Mg-substituted cubic BN (F-43m) ([Mg] = 5.3×10²¹ cm⁻³, 6.25% of B sites), neutral dopants on a regular lattice, r2SCAN cell of the dopant-free crystal, SOC off
functional: HSE06 on r²SCAN geometries
remark: this method missed its lab check; the band is ill-defined at some k-points; the mass is rough, as the band is strongly mixed
optical m* for p-type carriers: 0.997 m_e
unscreened plasma energy ħω_p: 2.71 eV